First-principles data

* F-covered amorphous SiO2 (4.1 F atoms/nm²), etch step (*O)SiF3 + CF3(g) → *OCF3 + SiF3(g) (CF3• breaking the last Si-O back bond, from the O side; once the site has reacted with 1 HF), at a site where one Si atom starts bonded to F at 1.56, F at 1.56, F at 1.57, O at 1.60 Å, 1.45 nm² cell: transition-state theory on ωB97M-V//r2SCAN+rVV10 (remark: r2SCAN+rVV10 missed its lab check on barriers; one patch of a glass that a learned potential made; one site of one small amorphous model; semilocal DFT tends to lower or remove radicals' barriers; the surface is metastable, as it has a lower form) log10 of the rate of crossing the barrier in s⁻¹ (from the gas at 1 Torr, per free site, 25 °C) -41.0, log10 of the rate of crossing the barrier in s⁻¹ (from the gas at 1 Torr, per free site, 250 °C) -22.7, log10 of the rate of crossing the barrier in s⁻¹ (from the gas at 1 Torr, per free site, 600 °C) -12.8, log10 of the rate constant of crossing the barrier in s⁻¹ (from the adsorbed state, 25 °C) -32.6, log10 of the rate constant of crossing the barrier in s⁻¹ (from the adsorbed state, 250 °C) -13.6